Formula & Symmetry & Case & Theory & Remark & Result \\
\hline
Zr(NMe2)4 adsorbed on bare TiN(100) & - & molecular adsorption, coverage 0.86 nm⁻² & r²SCAN+rVV10 & this method missed its lab check & adsorption energy (negative if bound) -3.18 eV \\
Hf₀.₅Zr₀.₅O₂ in the monoclinic P21/c phase with cation-site fractions of 12.5% La and 6.25% Ti and a compensating O-site vacancy fraction of 3.12% & - & 0 GPa, Hf₁₃Zr₁₃La₄Ti₂O₆₂ quasirandom supercell, single configuration & DFT (PBEsol) & not checked against measurements & shortest edge of the pseudocubic cell 5.162 Å; middle edge of the pseudocubic cell 5.207 Å; longest edge of the pseudocubic cell 5.334 Å \\
fluorinated anatase TiO2(101), with 5.2 terminal F and 5.2 bridging F per nm² & - & surface F atom (bonded to Ti; level with the surface's top heavy atom; one of 6 alike) & PBEsol ΔSCF on r²SCAN+rVV10 geometries & its lab check passed, but had no case like this & core-level F 1s binding energy (from the vacuum level, calibrated to one measured line) 691.04 eV \\
the reaction TiCl* + H* → Ti* + HCl* on Al-terminated γ-TiAl(110) & - & - & RPBE//rev-vdW-DF2 & this method puts whole depositions too far uphill & reaction energy (each species adsorbed separately) 2.42 eV \\
breaking of the Si–O bond in the SiO₂ model compound Si(OSiH₃)₂(OH)-OSiH₃ by ethanoic acid under aqueous conditions & - & 3 added explicit waters, c(etchant) = 1 mol/L, along the associative path & LC-ωPBE-D3(BJ)/SMD//B3LYP-D4 & this method missed its lab check & Gibbs energy of the reactant complex relative to the separated reactants (25 °C) 16.0 kJ/mol; Gibbs energy of the first intermediate relative to the separated reactants (adduct, 25 °C) 78.0 kJ/mol; Gibbs energy of the second intermediate relative to the separated reactants (adduct, 25 °C) 72.1 kJ/mol; Gibbs energy of the third transition state relative to the separated reactants (Si-O breaks, 25 °C) 80.4 kJ/mol; Gibbs energy of the product complex relative to the separated reactants (25 °C) 56.1 kJ/mol \\
a-SiO₂ (4.1 OH/nm²) & - & reaction O-H* + MoOF4 → O-MoOF3* + HF at a full inhibitor layer of bis(dimethylamino)dimethylsilane (bound by SiMe2(NMe2)2 + H* → SiC4H12N* + C2H7N; 2.1 per nm²), less one molecule per cell,, 1.45 nm² supercell, gas pressure 10 Pa & transition-state theory on rev-vdW-DF2//r²SCAN+rVV10 & not checked against measurements; one patch of a glass that a learned potential made; the reference layer relaxed to a lower form; the slab has a lower form; with estimated vibrations & log10 of the net rate per site in s⁻¹, ignoring competing reactions (250 °C) -2.2; log10 of the net rate per site in s⁻¹, ignoring competing reactions (400 °C) -1.8; log10 of the net rate per site in s⁻¹, ignoring competing reactions (550 °C) -1.6 \\
SiCl4 adsorbed on fluorinated α-Al2O3(1-102), with 8.2 terminal F and 8.2 bridging F per nm² & - & coverage 0.82 per nm², reacted: split into SiCl3 (on F) and Cl (on Al), 1 Si-Cl bond opened & ωB97M-V//r²SCAN+rVV10 & not checked against measurements; the surface is metastable, as it has a lower form; other products may be lower & reactive adsorption energy from the gas (negative if exothermic) -1.97 eV \\
4H-SiC & P63mc & F on C's site next to P on Si's site, 4H polytype, charge +1, spin 1/2, on the hexagonal site of Si and the quasi-cubic site of C, about C1 symmetry, nucleus: Si with 4 C at 1.88 to 1.90 Å, 2.96 Å from the atom with the most spin & hybrid DFT (HSE06) & the isotropic part lacks core polarization & isotropic ²⁹Si hyperfine coupling a -24.8 MHz; axial ²⁹Si hyperfine coupling b (A∥ = a + 2b) -2.00 MHz \\
acetone adsorbed on bare Ru(0001) & - & molecular adsorption, coverage 0.99 nm⁻² & r²SCAN+rVV10 & - & shortest bond from adsorbate O to surface Ru 2.13 Å; shortest bond from adsorbate C to surface Ru 2.12 Å; largest change in C-O bond length on adsorption 0.190 Å; largest change in C-H bond length on adsorption 0.013 Å \\
ligand exchange [TaO(OH)₃(H₂O)₂] + C₂H₈O₇P₂ → [Ta(C₂H₆O₇P₂)(OH)₃(H₂O)] + 2 H₂O in water & - & ligand, in any protonation state: 1-hydroxyethane-1,1-diphosphonate & r²SCAN-D4/SMD//B3LYP-D4 with no outer waters & not checked against measurements, and ωB97M-V/SMD's mean absolute error on binding constants is 8.1 log units & log10 of the equilibrium constant at 25 °C 16.3 \\
CuAu-I ordered InGaAs2 & - & Tc on Ga's site, net spin 1 μB at charge +1 and 0 μB at charge 0 & DFT (r2SCAN) & this method missed its lab check & transition level above valence band (+1/0) 0.19 eV; transition level below conduction band (+1/0) 0.11 eV \\
amorphous InGaZnO₄ (a-InGaZnO₄) & - & In atom (neighbours O at 2.13, 2.19, 2.20, 2.20 and 2.27 Å; H at 1.94 Å; nearest metal Zn at 3.15 Å; 1.94 Å from the defect) at an O vacancy holding two H (charge +2; as one H on metal and a hydroxyl; the missing O was bonded to 3 In and 1 Ga; nearest metals In at 2.1 Å, In at 2.2 Å, Ga at 2.3 Å, In at 2.4 Å and Ga at 3.4 Å) & LAK ΔSCF on r²SCAN geometries & not checked against measurements; a learned potential made the glass; without the cell's charged background, about 0.2 eV higher per unit of positive charge & core-level In 3d binding-energy shift (relative to its element's mean in the defect-free film) 0.12 eV \\
amorphous oxide with a metal composition of In:Ga:Zn = 4:1:1 & - & O atom (bonded to 4 In at 2.11 to 2.32 Å), no defects, quench #1 & LAK on r²SCAN geometries & such values missed their lab check; a learned potential made the glass & quadrupole coupling C_Q of ¹⁷O 2.45 MHz \\
loss of neutral SiF on electron ionization of gaseous SiF(OSiH₃) to leave a rearranged SiH₃O⁺ cation and 2 free electrons & - & - & PBE0-D3(BJ)//ωB97X-D3(BJ) & not checked against measurements & thermochemical threshold energy at 0 K 11.74 eV \\
ScCo₂Si₂ & I4/mmm & - & RPBE & - & lattice constant a 3.800 Å; lattice constant c 9.6755 Å \\
2×1-reconstructed (100) face of germanium with each row consisting of identically oriented OH–Ge–Ge–H dimers & - & band of the skeletal bend at Hf bonded to three N and O (mixed with the torsion of CH3 bonded to N; skeletal bend at N bonded to two C and Hf; one mode per cell) at the reacting site after the step O-H* + Hf(NMe2)4 → O-Hf(NMe2)3* + HNMe2, 1.3 nm² supercell & DFT (PBEsol) & not checked against measurements; the product may have lower forms & infrared intensity (per cell, field normal to the surface) 11 km/mol \\
aqueous-phase scission of the silicon–oxygen bond in SiF₃-OSi(OH)₃ (a molecular model for SiO₂) by NH₃ & - & 3 added explicit waters, c(etchant) = 1 mol/L, along the associative path & PBE0-D3(BJ)/SMD//B3LYP-D4 & this method missed its lab check; in ωB97M-V/SMD it lies below a neighboring minimum, so is no barrier from that side & Gibbs energy of the third transition state relative to the separated reactants (2 H transfers, 25 °C) 9.9 kJ/mol; Gibbs energy of the fourth transition state relative to the separated reactants (H transfer, 25 °C) 9.6 kJ/mol \\
bare m-HfO₂(001) surface & - & ordered monolayer of the phosphonic acid C2H7O3P (R-PO(OH)2 → RPO3H* + H*, R = ethyl, H* on a surface anion), 3.79 molecules/nm², 1 per cell & BEEF-vdW on rev-vdW-DF2 geometries & this kind of calculation missed its lab check; such changes were mostly too negative & change in work function on coating (the step in the vacuum level, with no band bending) -1.57 eV \\
reaction WO₂Br₂⁺(g) → WO₂Br⁺(g) + Br(g) & - & - & ωB97M-V//ωB97X-D3(BJ) & not checked against measurements & dissociation energy at 0 K 1.98 eV \\
silicon (100) surface in the 2×1 reconstruction with one fluorine atom bonded to each dimer atom & - & C atom (in C2H6Al; bonded to 3 H and Al; one of 2 alike) of reacted AlMe3 (split into C2H6AlF (with F from the slab, on F) and CH3 (on Si)), 0.85 nm⁻² coverage & r²SCAN ΔSCF on r²SCAN+rVV10 geometries & its lab check passed, but had no case like this; other products may be lower & core-level C 1s binding energy (from the vacuum level of the adsorbate-free surface, calibrated to one measured line) 288.95 eV \\
2H-tungsten disulfide & - & manganese atom occupying a tungsten lattice site (Mn_W) & hybrid DFT (HSE06) & this charge state isn't settled & distance from the Mn atom to its nearest neighbour, S (charge -2) 2.29 Å; displacement of the Mn atom from the lattice site (charge -2) 0.24 Å \\
RhPb & P6/mmm & at the r2SCAN equilibrium geometry & LAK & - & ballistic conductance per area (across the (0001) plane) 0.838 ×10¹⁵ S/m²; ballistic conductance per area (across the (10-10) plane) 0.243 ×10¹⁵ S/m²; ballistic conductance per area (across the (11-20) plane) 0.247 ×10¹⁵ S/m²; ballistic conductance per area (across the (10-11) plane) 0.638 ×10¹⁵ S/m² \\
Si-terminated PtSi(011) surface with adsorbed C atoms (lattice axes b < a < c) & - & 1.58 nm² surface supercell & RPBE//rev-vdW-DF2 & not checked against measurements & mean formation energy per adsorbate (0.6 per nm², against CH4(g) and H2(g)) 3.60 eV; mean formation energy per adsorbate (2.5 per nm², against CH4(g) and H2(g)) 3.37 eV; mean formation energy per adsorbate (5.1 per nm², against CH4(g) and H2(g)) 3.34 eV \\
RhSi & P213 & free-standing 1.16 nm diameter [110] nanowire, 54 atoms per repeat, as Rh27Si27 & PBEsol on rescaled r²SCAN geometries & not checked against measurements & excess energy over the bulk crystal (0 K) 0.613 eV/atom; excess energy per nominal surface area (0 K) 2.22 J/m² \\
a-In-Zn-O (cation ratio In:Zn = 1:3) & - & O atom (bonded to 1 In and 3 Zn at 1.94 to 2.20 Å), no defects, quench #2 & HSE06 on r²SCAN geometries & such values missed their lab check; a learned potential made the glass & quadrupole coupling C_Q of ¹⁷O 1.67 MHz \\
amorphous oxide with a metal composition of In:Ga:Zn = 1:3:2 & - & O atom (bonded to 1 In and 2 Ga at 1.89 to 2.16 Å), no defects, quench #1 & LAK on r²SCAN geometries & such values missed their lab check; a learned potential made the glass & quadrupole coupling C_Q of ¹⁷O 4.20 MHz \\
TiSi2 & Fddd & interstitial C, most stable site, C next to 4 Si, C taken from CH4 with release of H2 & r²SCAN+rVV10 on rescaled r²SCAN geometries & not checked against measurements & solution energy (without zero-point energy) 3.20 eV; solution energy (with zero-point energy from r2SCAN) 2.62 eV \\
(0001) face of beta-Si₃N₄ with a mixed termination of 6.0 Cl and 6.0 NH per square nanometre & - & reaction Cl* + BuSH → SBu* + HCl (BuSH = butanethiol), 1.50 nm² surface unit cell & r²SCAN+rVV10 & this method missed its lab check on barriers & activation barrier (from the adsorbed state) 1.91 eV; transition-state energy (relative to the separated reactants) 1.54 eV \\
rutile-structured TiO₂ with Sr-for-Ti and F-for-O substitutions (1 and 2, respectively, per 8-f.u. supercell) & - & stress-free Imm2 phase, lowest-energy configuration sampled & DFT (PBEsol) & not checked against measurements & lowest zone-center optical phonon (24-atom cell, no LO-TO splitting) 42 cm-1; highest zone-center optical phonon (24-atom cell, no LO-TO splitting) 837 cm-1 \\
Si(001) 2×1 surface, H-terminated away from the reaction site, with one Sb atom immediately beneath the site & - & reaction Cl* + H* → HCl(g) (recombinative desorption) at the two atoms of one dimer (Si-Cl and Si-H), surface cell area 2.36 nm² & r²SCAN+rVV10 & - & zero-point correction to the activation barrier -0.12 eV; zero-point correction to the reaction energy (to the separated products) -0.07 eV \\
the gas-phase dissociative electron attachment e⁻ + V(vinyl)Cl3 → V(vinyl)Cl2 + Cl⁻ & - & - & B2GP-PLYP-D3(BJ)//ωB97X-D3(BJ) & not checked against measurements & thermochemical threshold energy at 0 K -0.06 eV \\
H transfer from adsorbed NH₃ to adsorbed acac, giving Hacac* + NH₂*, on Cu(111) & - & Hacac: acetylacetone (enol), acac: acetylacetonate & rev-vdW-DF2 & not checked against measurements & reaction energy (each species adsorbed separately) 0.45 eV \\